Q: What does r²SCAN on HSE06 geometries give for a manganese dopant on a gallium site neighboring a gallium vacancy defect in gallium mononitride (charge +1, spin 2, about C1 symmetry, nucleus: Mn with 4 N at 1.68 to 1.86 Å, part of the defect and with the most spin) (remark: transition-metal guests' couplings missed their lab check; a state with opposed spins is lower; the ground state is unsure; the orbital term is left out, and may be large)?
A: The ⁵⁵Mn isotropic hyperfine coupling constant is -30.7 MHz and the A_aniso(⁵⁵Mn) (A∥ = A_iso + 2A_aniso) is -16.3 MHz.